{"formula": "Co₃Cr₂", "sg": "I4/mmm", "xc": "SevenNet-l3i5 (machine-learned potential)", "compression modulus [GPa]": 272}